Computed values

Q: What does r²SCAN give for the neutral In self-interstitial (Inᵢ) in tetragonal La₂Pd₃InSn₄ in P-4m2 (30 atoms/cell)?
A: The D(E) averaged from about 0.4 eV below to about 0.4 eV above EF is 0.396 states/eV per atom.

Q: What does EV93 give for a (101) slab of tetragonal Sc₅MnCu₄ in P4/mmm (12.5 Å thick film)?
A: The D(E) averaged from about 0.2 eV below to about 0.2 eV above EF is 0.846 states/eV per atom, the near-EF spin polarization is -12.37 % and the maximum atom-resolved spin moment is 2.765 μB.

Task: estimate the r²SCAN+SOC result for a neutral Te vacancy (site 2 of 5) in La2Te5 in Cmcm (28-atom cell, La-rich) (remark: doubtful: it includes the strain energy of another functional's geometry).
Answer: defect formation energy 1.24 eV

Task: estimate the HSE06 result for a (100) slab of tetragonal Nb₆WPt in I4/mmm (4.6 Å thick film) (remark: doubtful: it includes the strain energy of another functional's geometry).
Answer: γ_surf 2.48 J m⁻²

Q: What does SCAN+rVV10 give for a (010) slab of monoclinic Sc₄CoSb in C2/c (12.2 Å thick film)?
A: The workfunction is 3.49 eV.

Task: estimate the PBEsol result for a Zn dopant on a Li site (Zn_Li) in monoclinic Li₂Ba₂ZrS₅ in C2/m (1 out of 6).
Answer: substitution energy E_sub 1.03 eV

Q: What does PET-MAD-S 1.6 (machine-learned potential) give for RbNaPb2SbAs in Cm?
A: The K0 is 22 GPa.

Task: estimate the r²SCAN result for a Cl dopant on an O site (Cl_O) in tetragonal CdO in I4/mcm (1 out of 16).
Answer: substitution energy E_sub 1.12 eV

Task: estimate the r²SCAN result for a (100) slab of monoclinic CoPd₂ in C2/m (9.7 Å thick film).
Answer: workfunction 4.57 eV

Q: What does PBEsol give for the neutral Si self-interstitial (Siᵢ) in hexagonal Hf₄SiN₃ in P6₃/mmc (48 atoms per supercell, pure elements as reference) (remark: doubtful)?
A: The defect formation energy is 1.14 eV.

Task: estimate the r²SCAN result for a neutral vacant Se site (Va_Se) (next to 1 Hg and 3 Zn) in triclinic ordered Cd₀.₂₅Hg₀.₂₅Zn₀.₅Se in P1 (32 atoms/cell).
Answer: avg. 1NN radial relaxation around the defect (+ outward, − inward) -0.075 Å and largest displacement magnitude among host-lattice atoms 1.867 Å

Q: What does HSE06 give for tetragonal ordered Mg₀.₂₅Hg₀.₇₅S in P-4m2?
A: The computed electronic band gap is 1.13 eV.

Task: estimate the r²SCAN+rVV10 result for a (100) slab of tetragonal LaRhNiP₂ in P4/nmm (6.1 Å thick film).
Answer: workfunction 3.76 eV

Q: What does LDA give for orthorhombic BaSrAu₃ in Amm2 (remark: doubtful: it includes the strain energy of another functional's geometry)?
A: The E_form is -0.57 eV/atom.

Task: estimate the HSE06+D3(BJ) result for monoclinic ordered In₂S₁.₅Se₁.₅ in Pm.
Answer: computed lowest direct bandgap 1.281 eV and mh* (harmonic average over directions) 0.605 mₑ

Q: What does PBEsol give for a N dopant on an O site (N_O) (1-fold site) in trigonal RbInMo₂O₈ in P-3m1 (1 out of 24)?
A: The computed maximum bandgap in the neighbourhood of the Fermi energy is 3.119 eV and the computed highest occupied to lowest unoccupied eigenvalue gap is 0.000 eV.